{"compound": "Ti₄Au₄C₃", "space_group": "P6̄m2", "method": "DFT-r2SCAN", "net magnetization [Bohr magnetons per atom]": 0.0}